r2SCAN on r2SCAN+rVV10 geometries predicts that a surface Ir atom (bonded to 9 Ir, and to C of the adsorbate; 0.1 Å above the adsorbate-free surface's top heavy atom; one of 3 alike) beside intact adsorbed HfCp(NMe2)3 on clean Ir(111) (coverage = 0.98/nm2) (remark: partly dissociated, with a bond stretched by over 18%) has an atoms-in-molecules (AIM) charge on Ir in the ground state of 0.04 e and a QTAIM charge of Ir in the presence of the core hole, including the hole's charge of -0.13 e.